In3GaSe2S2 (R3m), neutral point defect S_Ga, +2.4% biaxial epitaxial strain on (0001) (ordered-phase indexing), 32-atom simulation cell, elemental phases as reference
functional: rev-vdW-DF2
ΔE_f: 1.79 eV

Li2ReCl6 (R-3), two-dimensional crystal, number of layers: 1
functional: PBE+D3(BJ)
magnetization M: 0.33 Bohr magnetons per atom

(11-20)-oriented BaAg2S2 surface (P-3m1), t_film = 8.8 Å
functional: HSE06@PBE
theoretical minimum direct energy gap: 2.075 eV

Nb2Cr2CN (P4mm)
functional: SevenNet-0 (machine-learned potential)
formation energy from the elements: -0.58 eV atom⁻¹